Simulation summary

formula & symmetry & system & method & energy relative to the unstrained cell [meV/atom] & shear stress [GPa] \\
\hline
W4SSe7 & Pm & +2.4% shear strain between [010] and [001] & MACE-MPA-0+D3(BJ) (machine-learned potential) & 0.672 & 0.426 \\